Computed values

Within vdW-DF-cx, a nanosheet of Bi$_2$SeTe$_2$ is found to have an ionization potential of 5.5 eV.
Within HSE06, a nanosheet of BiSbSTe$_2$ (2L, θ = 180°, Te atop Te) (remark: doubtful) is found to have an ionization potential of 6.3 eV.
A nanosheet of WSeTe (parallel-stacked bilayer, Te on top of Se) was studied in SCAN (remark: doubtful), where its ionization potential equals 5.5 eV.
A nanosheet of InGaSe$_2$ (180°-twisted bilayer, Se-on-In stacking) was studied in r²SCAN+D3(BJ) (remark: doubtful), where its ionization potential equals 6.1 eV.
A nanosheet of MoSeTe was studied in HSE06 (remark: doubtful), where its ionization potential equals 5.1 eV.
A nanosheet of WSSe (180°-twisted bilayer, Se-on-S stacking) was studied in PBE+D3(BJ) (remark: doubtful), where its ionization potential equals 5.8 eV.
A nanosheet of PtSe$_2$ (bilayer, 0° twist, Se atop Se) was studied in HSE06, where its ionization potential equals 5.8 eV.
Within r²SCAN+rVV10, a nanosheet of InSe (2L, θ = 180°, Se atop Se) is found to have an ionization potential of 6.0 eV.